DFT results

compound	symmetry	system	method	result
hafnium(IV) sulfide (HfS$_{2}$)	-	sheet, +2% uniaxial strain along a shortest lattice vector	PBE	electron affinity 5.1 eV
TiTaC2	R-3m	-	r2SCAN	volume 11 Å³ per atom
monoclinic PbSbS$_{2}$Br	#12	-	WC	calculated smallest direct gap 1.239 eV
SnGe9	Imm2	-	GFN1-xTB (tight binding)	volume 25 Å³ per atom